Within DFT-PBEsol, a zirconium-on-titanium substitution in VTiSi4 (C2) (1 in 6) is found to have an a-axis lattice constant of 3.469 Å, a lattice parameter b of 13.13 Å, a unit-cell edge length c of 3.562 Å, an average distance from the impurity site to the 10 nearest atoms of 2.695 Å and a relative variation of the volume per atom of 1.649 %.
Within PET-MAD-S 1.6+D3(BJ) (machine-learned potential), Zn2SeTe (P3m1) is found to have an atomic volume of 25.2 Å^3/atom.
The (100) surface of Sn2SSe (Pmn21) (4.1 Å film) was studied in HSE06@PBE, where its EA equals 3.81 eV.
A two-dimensional crystal of SnGe3S2Se2 (Pm) (1 layer) was studied in HSE06@PBE (remark: doubtful), where its ionisation energy equals 5.06 eV.